First-principles data

BeP2 (C2/c), H interstitial (H_i) by DFT-HSE06 -> transition level (+1/-1) above E_v 1.15 eV, transition level (+1/-1) below E_c 0.40 eV
monoclinic HfO2 (P21/c), Al-Zr pair (AlHf–ZrHf) by PBE0 (remark: the host may rearrange around Al_Hf–Zr_Hf(+1)) -> donor level (+1/0) above E_v 0.86 eV
CdTe, Cl-Cl pair (ClTe–ClTe) by DFT-HSE06 (remark: the host may rearrange around Cl_Te–Cl_Te(0)) -> transition level (+2/0) above E_v 1.30 eV, transition level (+2/0) below E_c 0.21 eV
BeLiN (P21/c), N-site vacancy (VN) by DD-RSH-CAM -> triple donor level (+3/+2) above E_v 0.76 eV, triple donor level (+3/+2) below E_c 4.20 eV, double donor level (+2/+1) above E_v 1.44 eV, double donor level (+2/+1) below E_c 3.52 eV, donor level (+1/0) above E_v 3.84 eV, donor level (+1/0) below E_c 1.12 eV
TiO2(B) (C2/m), Al on Ti's site, site 4i at 0.19 0 0.78 by r2SCAN with HSE06 band edges (remark: further charges may be stable) -> acceptor level (0/-1) above E_v 1.13 eV, acceptor level (0/-1) below E_c 3.24 eV
Ba2MgAs2 (Cmc21), K on Ba's site, site 4a at 0 0.2 0.33 by DFT-HSE06 -> acceptor level (0/-1) above E_v 0.03 eV, acceptor level (0/-1) below E_c 1.43 eV
CdAg2SiSe2S2 (C2), Cd-site vacancy (VCd) by DFT-HSE06 (remark: further charges may be stable) -> transition level (0/-2) above E_v 0.56 eV, transition level (0/-2) below E_c 1.16 eV
chalcopyrite GaCuSe2, H interstitial (H_i) by DD-RSH-CAM -> transition level (+1/-1) above E_v 1.37 eV, transition level (+1/-1) below E_c 0.63 eV
In2Sc4O9 (P-3c1), H interstitial (H_i) by DFT-HSE06 -> transition level (+1/-1) above E_v 4.13 eV, transition level (+1/-1) below E_c 1.29 eV
GaInZnO4 (R3m), O-site F (FO), Wyckoff site 3a, x = 0, y = 0, z = 0.36 by DFT-HSE06 (remark: further charges may be stable) -> donor level (+1/0) above E_v 3.00 eV, donor level (+1/0) below E_c 0.03 eV
AlN, Ca-Zn pair (CaAl–ZnAl) by DFT-HSE06 -> donor level (+1/0) above E_v 0.41 eV, donor level (+1/0) below E_c 5.19 eV, acceptor level (0/-1) above E_v 0.91 eV, acceptor level (0/-1) below E_c 4.69 eV, double acceptor level (-1/-2) above E_v 1.98 eV, double acceptor level (-1/-2) below E_c 3.62 eV
Ba2NdSbO6 (R-3), V on Sb's site by DFT-HSE06 (remark: 4f levels left out) -> transition level (-2/-4) above E_v 4.68 eV, transition level (-2/-4) below E_c 1.05 eV
SnCuTb3S7 (P63), Sn-site Sb (SbSn) by r2SCAN with HSE06 band edges (remark: 4f levels left out) -> donor level (+1/0) above E_v 1.27 eV, donor level (+1/0) below E_c 1.30 eV, acceptor level (0/-1) above E_v 1.42 eV, acceptor level (0/-1) below E_c 1.14 eV
4H-SiC, C-site O (OC), 2b site (1/3, 2/3, 0.44) by DFT-HSE06 (remark: further charges may be stable) -> double donor level (+2/+1) above E_v 2.12 eV, double donor level (+2/+1) below E_c 1.03 eV, donor level (+1/0) above E_v 2.52 eV, donor level (+1/0) below E_c 0.62 eV
kesterite SnZnCuAgSe4, Zn-site Al (AlZn) by DFT-HSE06 -> donor level (+1/0) above E_v 0.79 eV, donor level (+1/0) below E_c 0.00 eV
AlInCu2S4 (I-42m), Cu-site Cr (CrCu) by r2SCAN with HSE06 band edges -> donor level (+1/0) above E_v 1.06 eV, donor level (+1/0) below E_c 0.70 eV
bixbyite In2O3, N-Ti pair (NO–TiIn) by DFT-HSE06 -> triple donor level (+3/+2) above E_v 1.10 eV, triple donor level (+3/+2) below E_c 1.50 eV, transition level (+2/0) above E_v 1.78 eV, transition level (+2/0) below E_c 0.82 eV
HfAgCsTe3 (P21/m), Ag-site Sr (SrAg) by DFT-HSE06 -> donor level (+1/0) above E_v 0.73 eV, donor level (+1/0) below E_c 0.05 eV
AlGa3P4 (I-42m), P antisite on the Al site (PAl) by r2SCAN with HSE06 band edges -> double donor level (+2/+1) above E_v 1.09 eV, double donor level (+2/+1) below E_c 1.19 eV, donor level (+1/0) above E_v 1.39 eV, donor level (+1/0) below E_c 0.89 eV, acceptor level (0/-1) above E_v 2.02 eV, acceptor level (0/-1) below E_c 0.27 eV
Be2C (Fm-3m), Cu on Be's site by DFT-HSE06 -> acceptor level (0/-1) above E_v 0.05 eV, acceptor level (0/-1) below E_c 1.86 eV
Ti2Sr5N6 (C2/c), Ti-site Nb (NbTi) by DD-RSH-CAM (remark: further charges may be stable) -> donor level (+1/0) above E_v 2.61 eV, donor level (+1/0) below E_c 0.47 eV
MgO (Fm-3m), Li on Mg's site next to Li on Mg's site by DFT-HSE06 -> acceptor level (0/-1) above E_v 0.60 eV, acceptor level (0/-1) below E_c 5.95 eV, double acceptor level (-1/-2) above E_v 1.03 eV, double acceptor level (-1/-2) below E_c 5.51 eV
Ga2InSb3 (Cc), Sb-site O (OSb), Wyckoff site 4a, x = 0.37, y = 0.41, z = 0.11 by r2SCAN+rVV10 with HSE06 band edges -> transition level (+1/-1) above E_v 0.17 eV, transition level (+1/-1) below E_c 0.48 eV
Ir2GaBiS6 (P21/m), Bi-site vacancy (VBi) by r2SCAN with HSE06 band edges (remark: further charges may be stable) -> transition level (+1/-1) above E_v 0.17 eV, transition level (+1/-1) below E_c 1.48 eV, transition level (-1/-3) above E_v 0.64 eV, transition level (-1/-3) below E_c 1.00 eV
Rb2CdSe2O6 (R-3m), O-site Cl (ClO) by DFT-HSE06 -> donor level (+1/0) above E_v 2.51 eV, donor level (+1/0) below E_c 2.93 eV, acceptor level (0/-1) above E_v 3.64 eV, acceptor level (0/-1) below E_c 1.80 eV
InSeO4H (P-1), In-site Zn (ZnIn), Wyckoff site 2i, x = 0.31, y = 0.69, z = 0.49 by DFT-HSE06 (remark: further charges may be stable) -> double donor level (+2/+1) above E_v 0.48 eV, double donor level (+2/+1) below E_c 4.69 eV, transition level (+1/-1) above E_v 1.10 eV, transition level (+1/-1) below E_c 4.07 eV
Sc2TeS2 (Immm), Cl on S's site by r2SCAN+rVV10 with HSE06 band edges (remark: further charges may be stable) -> donor level (+1/0) above E_v 1.50 eV, donor level (+1/0) below E_c 0.03 eV
CuYBaSe3 (Cmcm), Y antisite on the Cu site (YCu) by DFT-HSE06 (remark: further charges may be stable) -> double donor level (+2/+1) above E_v 1.63 eV, double donor level (+2/+1) below E_c 0.15 eV, donor level (+1/0) above E_v 1.74 eV, donor level (+1/0) below E_c 0.04 eV
Ba2GeP2 (P21/c), H interstitial (H_i) by DFT-HSE06 (remark: further charges may be stable) -> transition level (+1/-1) above E_v 0.69 eV, transition level (+1/-1) below E_c 0.25 eV
rhombohedral GeTe, Te-site Si (SiTe) by r2SCAN+rVV10 with HSE06 band edges (remark: further charges may be stable) -> acceptor level (0/-1) above E_v 0.00 eV, acceptor level (0/-1) below E_c 0.72 eV, double acceptor level (-1/-2) above E_v 0.00 eV, double acceptor level (-1/-2) below E_c 0.72 eV
BaMgO2 (P4/nmm), La on Ba's site by r2SCAN with HSE06 band edges -> donor level (+1/0) above E_v 4.17 eV, donor level (+1/0) below E_c 0.02 eV
monoclinic ZrO2 (P21/c), Si-Y pair (SiZr–YZr) by DFT-HSE06 -> acceptor level (0/-1) above E_v 0.83 eV, acceptor level (0/-1) below E_c 4.38 eV